When a shorted capacitor of polar (Pca21) Hf0.5Zr0.5O2 (111) between Ru(0001) electrodes (6 cation planes thick, ordered alloy, at +2% biaxial strain, hcp Ru strained to fit the film, abrupt single-domain model, polarization counted from cubic fluorite, at the interface that the polarization points away from) is calculated with r²SCAN+rVV10 (remark: not checked against measurements), the height of the first electrode layer above the film's outermost cations is 2.82 Å, the buckling of the first electrode layer is 0.17 Å, the QTAIM charge per unit area on the closer half of the electrode is 1.18 e/nm², the mean Bader charge q$_{Bader}$ of the film's outermost O is -1.24 e and the largest outward offset of the film's O from its terminal cation layer is 0.93 Å.

When the Cl interstitial in diamond cubic Si (Fd$\bar{3}$m, no. 227) (in its lowest form at each charge) is calculated with HSE06, the lowest principal value of the force dipole tensor at defect charge q = 0 (positive when it dilates the crystal) is 5.1 eV, the middle principal value of the elastic dipole tensor P$_{ij}$ at q = 0 (positive = expands the crystal) is 6.6 eV and the largest principal value of the elastic dipole tensor in charge state 0 (positive for lattice expansion) is 21.8 eV.

When the Ge–P complex (Ge$_{\mathrm{Si}}$–P$_{\mathrm{Si}}$) in alpha-quartz SiO$_2$ (P3$_2$21, no. 154) (charge 0, spin 1/2, about C1 symmetry, nucleus: O with 1 Si at 1.60 Å and 1 Ge at 1.78 Å, 1.78 Å from the atom with the most spin, the lower in isotropic coupling's size of 2 such) is calculated with HSE06 (remark: this charge is never the stable one), the principal component of A(¹⁷O) with the smallest absolute value is -59.1 MHz, the principal component of A(¹⁷O) with the second-largest magnitude is -59.2 MHz, the oxygen-17 hyperfine interaction tensor eigenvalue farthest from zero is -81.8 MHz and the core-polarisation term of the isotropic ¹⁷O HFCC is 4.61 MHz.

We ran r²SCAN + spin-orbit coupling on Pt$_3$Tl$_2$ (P6$_3$/mmc, no. 194) (r2SCAN structure) and found that its product of bulk resistivity and electron mean free path for current along a, with constant mean free path is 102 ×10⁻¹⁶ Ω m², its resistivity–mean free path product for transport along c, constant-λ approximation is 104 ×10⁻¹⁶ Ω m² and its ρ·λ (constant-MFP model, with ρ taken as 3/Tr σ) is 103 ×10⁻¹⁶ Ω m².

When the complex stacking fault on (1 1 1) with displacement vector 1/6[1 1 -2] in L12 Al3Li is calculated with PBEsol + Landauer transport (remark: the same calculation in r2SCAN missed its lab check on pure metals' clean boundaries), the resistance-area product is 0.327 fΩ m², the electron reflection coefficient R (mean) is 23.1 % and the Landauer G/A is 0.7071 ×10¹⁵ S/m².

We ran rev-vdW-DF2 on the reaction SiHI* → SiH* + I* on Si-terminated TiSi(210) (axes b < c < a) (remark: not checked against measurements) and found that its ΔE$_{rxn}$ (species adsorbed separately) is 0.13 eV.

When an O atom (bonded to 4 Ga; 2.31 Å from the defect) at interstitial H (charge -1; as H on metal; nearest metals Ga at 1.7 Å, Ga at 1.8 Å, Ga at 2.3 Å, Ga at 2.8 Å and In at 3.3 Å) in amorphous oxide of In and Ga in the atomic ratio 1:5 is calculated with HSE06 on r²SCAN geometries (remark: such values missed their lab check; a learned potential made the glass; usually not the lowest form at this charge), the C_Q(¹⁷O) is -3.20 MHz.

We ran r2SCAN on In_i in a-SiCN:H ([H] = 39 at.%) (charge +3, mean over cells' lowest sites) (remark: the glass is a bond-switching model) and found that its In Bader charge is 1.48 e and its total spin magnetic moment is 0 Bohr magnetons.

We ran r²SCAN+rVV10 on wurtzite GaN containing 6.25 at.% boron relative to total cations (stress-free, one quasi-random Ga45B3N48 cell) and found that its (Z*$_{11}$ + Z*$_{22}$)/2 of Ga, mean, with axis 3 along c is 2.62 e, its mean Born dynamical charge of Ga along [0001] or [001] (c axis) is 2.76 e, its (Z*$_{11}$ + Z*$_{22}$)/2 of B, mean, with axis 3 along c is 2.39 e, its mean Born dynamical charge of B along [0001] or [001] (c axis) is 2.42 e, its (Z*$_{11}$ + Z*$_{22}$)/2 of N, mean, with axis 3 along c is -2.61 e and its mean Born dynamical charge of N along [0001] or [001] (c axis) is -2.74 e.

When H at an interstitial site in amorphous In-Ga oxide (In:Ga = 2:1 at. ratio) (mean over samples) is calculated with HISS (remark: a learned potential made the glass; not checked against measurements), the E$_c$ − E(+1/-1) between the ground-state sites of the two charge states (q = -1: hydride only) is -0.72 eV.

We ran HSE06 on r²SCAN geometries on SiGe (F-43m) with Tl on 6.25% of the Ge sites (1.5×10²¹ cm⁻³) (ordered alloy, periodic array of neutral dopants, at the undoped r2SCAN lattice, no spin-orbit coupling) (remark: not checked against measurements) and found that its Ω$_{cell}$ × rms hole–dopant matrix element M$_{kk}$′ for k and k′ 0.80 Å⁻¹ apart at 0.36 eV from the band edge is 160 eV Å³.

We ran r²SCAN+rVV10 on an isolated TiO$_2$(100) slab of 7 cation layers cleaved from bulk anatase (I41/amd) (bare) (remark: not checked against measurements) and found that its layer-averaged bond length for cation layer 1 (layer 1 outermost, both faces averaged) is 1.881 Å, its layer-averaged bond length for cation layer 2 (layer 1 outermost, both faces averaged) is 1.952 Å, its layer-averaged bond length for cation layer 3 (layer 1 outermost, both faces averaged) is 1.937 Å and its layer-averaged bond length for cation layer 4 (layer 1 outermost, both faces averaged) is 1.956 Å.

We ran DD-r²SCAN on Se on O's site in monoclinic HfO2 (P21/c) (on the O site with 4 Hf neighbours at a mean 2.20 Å, net spin 0 μB at charge +4 and 1 μB at charge +3, in a metastable form at charge +3) (remark: it has rearranged away from the named sites; one charge is never the lowest (negative U); an unsure charge correction; such values missed their lab check) and found that its vertical emission energy for radiative electron capture at charge state +4 is 1.50 eV and its vertical photoionisation energy for electron release from charge state +3 is 5.82 eV.

When an antiparallel bilayer of GaS on H-MoTe2 in AbA CbbC stacking (sites lettered from the bottom, anions in capitals, strained to a common lattice) is calculated with rev-vdW-DF2 (remark: not checked against measurements), the absolute VBM position (referenced to the vacuum above) is -5.128 eV and the conduction band edge E$_c$ relative to the vacuum level on the upper side is -4.079 eV.

When the reaction [C5H7O2]* + HfCp2Cl2 → Cl* + [C5H7O2]Hf(C5H5)2Cl (HfCp2Cl2 = dichlorobis(cyclopentadienyl)hafnium) at a full inhibitor layer of acetylacetone (enol) (bound by Hacac + NH2* → C5H7O2* + NH3; 3.4 per nm²) on amorphous Si3N4 with 4.3 NH2 and 4.3 NH per nm² (1.16 nm² cell) is calculated with rev-vdW-DF2//r²SCAN+rVV10 (remark: not checked against measurements; from a constrained structure, not a true saddle; its edge-sharing tetrahedra may be unusually reactive; one patch of a glass that a learned potential made; the slab has a lower form), the TS energy relative to separated reactants is 4.99 eV and the barrier height measured from the adsorbed state is 5.68 eV.

When perovskite SrTiO$_3$:Ca (1 Ca_Sr per 8 f.u.) (stress-free, space group P1) is calculated with r²SCAN+rVV10 (remark: not checked against measurements), the largest oxygen shift from the ideal position is 0.27 Å.

When the isolated neutral Cd–Os diatomic system (lowest electronic state found, relative to the separate atoms) is calculated with scalar-relativistic ωB97M-V (remark: not checked against measurements; lacks spin-orbit coupling, which matters here), the interatomic potential energy U(r) at r = 1.1 Å is 175.2 eV, the interatomic potential energy U(r) at r = 1.2 Å is 114.3 eV, the interatomic potential energy U(r) at r = 1.3 Å is 75.24 eV, the interatomic potential energy U(r) at r = 1.4 Å is 50.02 eV, the interatomic potential energy U(r) at r = 1.5 Å is 33.47 eV and the interatomic potential energy U(r) at r = 1.6 Å is 22.53 eV.

We ran r²SCAN on r²SCAN+rVV10 geometries on an O atom (bonded to S, and to Rh of the surface) of intact adsorbed SO2 on pristine rhodium (111) substrate (coverage 1.01 per nm²) and found that its ground-state QTAIM charge of O is -1.15 e, its Bader charge of O with the core hole (hole charge included) is -0.76 e and its gain in QTAIM electron population of the adsorbate due to the core hole (exaggerates the charge transfer) is 0.78.

When the abstraction IrH(CO)$_4$(g) + H(g) → Ir(CO)$_4$(g) + H$_2$(g) is calculated with ωB97X-D3(BJ), the Ir–H interatomic distance for the bond that reacts in the first reactant is 1.62 Å, the Mayer bond order in reactant 1 of the Ir–H bond involved in the reaction is 0.76 and the first reactant's Hirshfeld charge on iridium is -0.02 e.

When a peroxide-type STH defect (q = +2) in a-InGaZnO$_4$ (low density, 5.53 g cm⁻³) (on atoms within a few Å of an O site at the top of the valence band, originally bonded to Zn at 1.92 Å, Zn at 1.93 Å, Zn at 2.03 Å, In at 2.13 Å) is calculated with HSE06 (relaxed in HSE06) (remark: a learned potential made the glass; not checked against measurements, and a related check on crystals missed; one site in one model), the effective U parameter (correlation energy) is -0.90 eV.

We ran r2SCAN on heavily zirconium-doped In$_2$O$_3$ (Ia-3) with 6.25% indium-site substitution (1.9×10²¹ cm⁻³) (periodic array of neutral dopants, site beside 6 O, at the undoped r2SCAN lattice, site symmetry 2, no spin-orbit coupling) (remark: the same calculation in HSE06 missed its lab check; another form is close in energy, and other methods may prefer it) and found that its computed ΔE$_g$ on doping (host-like band edges) is 0.216 eV.

When the Zn interstitial in cuprite Cu$_2$O is calculated with r²SCAN with HSE06 band edges (remark: a lower state may be missing), the ZPL (h⁺ capture at q = 0) is 1.04 eV, the structural relaxation energy after a defect of charge 0 captures a hole is 0.08 eV and the FWHM at 300 K of the luminescence from hole capture by a centre of charge 0 is 0.15 eV.

When Ta(N(CH$_3$)$_2$)(NH$_2$)(ad) → Ta(NH$_2$)(ad) + N(CH$_3$)$_2$(ad) (ε-TaN(10$\bar{1}$1) slab, N termination) is calculated with optB88-vdW//rev-vdW-DF2 (remark: this method puts whole depositions too far uphill), the ΔE$_{rxn}$ (species adsorbed separately) is 0.18 eV.

We ran RPBE on rescaled rev-vdW-DF2 geometries on inward diffusion of O at the Si-terminated tetragonal WSi2(112) surface (1.2 O atoms/nm², from its most stable site on the surface to that up to 2.15 Å deep) (remark: not checked against measurements) and found that its E$_a$ (overall, without ZPE) is 2.97 eV.